DFT results

WBO3 (space group R-3c), face: (1 0 4); a search for surface states (r2SCAN); calculated portion of the bandgap spanned by surface states: 0.53 eV; calculated intrusion of filled surface bands into the bulk gap: 0.00 eV; calculated in-gap extent of unoccupied surface states below the bulk CBM: 0.53 eV